Calculated properties

tetragonal ordered In₀.₂Al₀.₈As₀.₈Sb₀.₂ (I-4m2) was studied in DFT-PBEsol, where its transverse speed of sound in a polycrystal equals 2.813 km/s and its elastic Debye temperature equals 318.5 K.